Calculated properties

a ZrMn6Sn6(10-11) slab (space group P6/mmm, no. 191) was studied in RPBE, where its workfunction equals 4.24 eV.
The (110) surface of Eu3HgO (space group Pm-3m) was studied in DFT (r2SCAN), where its workfunction equals 2.53 eV.
Within DFT (r2SCAN), a Ta4Os(310) slab (space group I4/m, no. 87) is found to have a workfunction of 4.76 eV.
Within DFT (r2SCAN), the (111) surface of Ba2CuSn3 (space group Fmmm) is found to have a workfunction of 3.11 eV.
Within DFT (r2SCAN), a hexagonal Fe3Sn(11-20) slab is found to have a workfunction of 4.15 eV.
Within DFT (r2SCAN), the (221) surface of Ni2PtGa (space group P4/mmm) is found to have a workfunction of 4.67 eV.
Within DFT (r2SCAN), a Pd5AgP(112) slab (space group P4/mmm, no. 123) is found to have a workfunction of 4.92 eV.
Within DFT (r2SCAN), a Zr3Ta2Ga3(10-11) slab (space group P6_3/mcm, no. 193) is found to have a workfunction of 3.61 eV.
a La2NI2(11-23) slab (space group R-3m, no. 166) was studied in r²SCAN+rVV10, where its workfunction equals 3.40 eV.
a Ti4ZnN2(130) slab (space group Cmcm, no. 63) was studied in DFT (r2SCAN), where its workfunction equals 3.80 eV.
an A15 Nb3Pt(110) slab was studied in DFT-PBEsol, where its workfunction equals 4.09 eV.
Within DFT (r2SCAN), a ScNi3Si2(11-3) slab (space group C2/m, no. 12) is found to have a workfunction of 4.60 eV.
Within DFT (r2SCAN), a Ni3Sn4(510) slab (space group C2/m, no. 12) (no spin) is found to have a workfunction of 4.47 eV.
Within DFT (r2SCAN), a Th5Pd2(201) slab (space group C2/c, no. 15) is found to have a workfunction of 3.32 eV.
Within DFT (r2SCAN), a Fe8Co2Si(401) slab (space group C2/m, no. 12) is found to have a workfunction of 4.59 eV.
The (010) surface of Hf3SiO (space group Cmcm) was studied in r²SCAN+rVV10, where its workfunction equals 3.79 eV.
a Cu2Au5In(001) slab (space group I4/mmm, no. 139) was studied in DFT (r2SCAN), where its workfunction equals 4.69 eV.
The (0001) surface of KIn2Bi2 (space group P-6m2) was studied in r²SCAN+rVV10, where its workfunction equals 2.00 eV.
The (0001) surface of Nb5N6 (space group P63/mcm) was studied in DFT (r2SCAN), where its workfunction equals 3.32 eV.
Within DFT (r2SCAN), a LiRuIn2(111) slab (space group Fm-3m, no. 225) is found to have a workfunction of 3.51 eV.
The (221) surface of LaPt3 (space group Pm-3m) was studied in DFT (r2SCAN), where its workfunction equals 3.89 eV.
a Ta5Nb5Mo2(40-1) slab (space group C2/m, no. 12) was studied in DFT (r2SCAN), where its workfunction equals 4.33 eV.
Within DFT-PBEsol, a Pd13Al2(-211) slab (space group P-1, no. 2) is found to have a workfunction of 5.19 eV.
Within DFT (r2SCAN), a V5Al2C3(01-12) slab (space group R-3m, no. 166) is found to have a workfunction of 4.28 eV.